- Cs2MgCdP2 in P-4m2, Sb substituting for Cd, 1 in 8: rev-vdW-DF2 (remark: doubtful: it includes the strain energy of another functional's geometry) substitution energy 1.9 eV
- bcc chromium metal, substitutional Co impurity, 1 in 32: DFT-r2SCAN (remark: doubtful) substitution energy -7.4 eV
- Mg3BN3 in P4/mmm, Cd substituting for B, 1 in 4: DFT-HSE06 (remark: doubtful: it includes the strain energy of another functional's geometry) substitution energy 5.4 eV
- BiGaZr6 in Pm-3, cubic, Zr-site Sc, 1 in 24: MACE-MPA-0 (machine-learned potential) substitution energy 0.0 eV
- CNb2Se2, C-site P in a sheet, 1 in 9: PET-OMAD-S (machine-learned potential) substitution energy 0.2 eV
- Ga8Mg2Ni in Cmmm, orthorhombic, Ga-site Al (site 2 of 3), 1 in 24: DFT-HSE06 (remark: doubtful: it includes the strain energy of another functional's geometry) substitution energy 0.1 eV
- ZnSb2 in P43212, Cd substituting for Zn, 1 in 8: vdW-DF2 substitution energy 0.2 eV
- Hf2MoN2Ti in Amm2, orthorhombic, N-site O (next to 4 Hf, 1 Mo and 1 Ti), 1 in 8: DFT-HSE06 substitution energy -1.0 eV
- cubic magnesium nitride, N-site F (site 1 of 2), 1 in 16: PBEsol+D3(BJ) (remark: doubtful: it includes the strain energy of another functional's geometry) substitution energy -1.0 eV
- calcium orthostannate in Pbam, orthorhombic, Ca-site Mo, 1 in 8: DFT-HSE06 (remark: doubtful: it includes the strain energy of another functional's geometry) substitution energy 6.0 eV
- BaCu3S3 in R-3, Cl substituting for S, 1 in 12: PET-OMAD-S (machine-learned potential) substitution energy -0.8 eV
- Mo7Nb9 in Pm-3m, cubic, Nb-site vanadium (next to 7 Mo and 1 Nb), 1 in 18: MACE-MPA-0 (machine-learned potential) substitution energy 0.2 eV
- Bi2O6Sr in P-31m, trigonal, Bi-site Cu, 1 in 6: DFT-HSE06 (remark: doubtful) substitution energy 4.9 eV
- cubic double perovskite strontium aluminum tantalate, Ta-site Cd, 1 in 4: r²SCAN+D3(BJ) substitution energy 13.4 eV
- Pt3Ti2Zn2 in R-3m, rhombohedral, Zn-site Al, 1 in 8: mBEEF (remark: doubtful: it includes the strain energy of another functional's geometry) substitution energy -0.7 eV
- γ-trititanium pentoxide, Ti-site Cu (site 2 of 2), 1 in 12: DFT-r2SCAN substitution energy 3.6 eV
- CdHgTe2 in Pm, monoclinic, Hg-site Al (site 1 of 3), 1 in 6: DFT-r2SCAN substitution energy 0.0 eV
- CdO4U in R-3m, rhombohedral, Cd-site Ag, 1 in 4: mBEEF (remark: doubtful: it includes the strain energy of another functional's geometry) substitution energy 2.7 eV
- cubic stannic oxide in Pa-3, cubic, Sn-site Y, 1 in 8: DFT-r2SCAN substitution energy -3.1 eV
- GaInN3Sc in P3m1, trigonal, Sc-site Zr (site 2 of 2), 1 in 6: DFT-r2SCAN substitution energy 1.1 eV
- Zr2CuP in Amm2, Mn substituting for Cu, 1 in 7: MACE-MPA-0 (machine-learned potential) substitution energy 0.1 eV
- S5Se3Sn2Zr2 in P3m1, trigonal, S-site As (site 4 of 5), 1 in 20: optB86b-vdW (remark: doubtful: it includes the strain energy of another functional's geometry) substitution energy 2.7 eV
- W2B in I4/mcm, Bi substituting for W, 1 in 16: DFT-HSE06 substitution energy 5.5 eV
- Au5Ba2Pt5 in Pmmm, orthorhombic, Au-site Ag (6-fold site), 1 in 10: DFT (LDA) (remark: doubtful: it includes the strain energy of another functional's geometry) substitution energy 0.2 eV